Formula & System & Functional & Shortest O-Mo distance [Å] & Expansion normal to the boundary, relative to the clean one [Å] \\
\hline
interstitial O at the (112)[1-10] symmetric tilt grain boundary in C11b MoSi2 & segregant areal density 1.22 nm^-2 & r2SCAN meta-GGA & 2.07 & 0.04 \\